Computed values

the hexagonal Cr$_3$Fe$_3$GeAs$_2$ (10-10) surface (P-62m) (15.3 Å film) was studied in HISS, where its D(E) averaged from about 0.2 eV below to about 0.2 eV above E$_F$ equals 0.128 states/eV per atom, its spin polarisation in the vicinity of the Fermi level equals 58.66 % and its maximum local spin moment equals 3.649 μ_B. the tetragonal Ta$_4$NbIr$_5$ (110) surface (P4/mmm) (8.1 Å film) was studied in rev-vdW-DF2 (remark: doubtful), where its D(E) averaged from about 0.2 eV below to about 0.2 eV above E$_F$ equals 0.924 states/eV per atom. Within DFT-r2SCAN, a freestanding sheet of monoclinic Mg$_2$VBr$_6$ (C2/m) (1 layer) is found to have an EA of 2.95 eV. the trigonal RhCo (10-10) surface (P-3m1) (11.3 Å film) was studied in DFT-r2SCAN, where its D(E) averaged from about 0.2 eV below to about 0.2 eV above E$_F$ equals 1.173 states/eV per atom, its spin polarisation in the vicinity of the Fermi level equals -28.16 % and its maximum local spin moment equals 2.129 μ_B.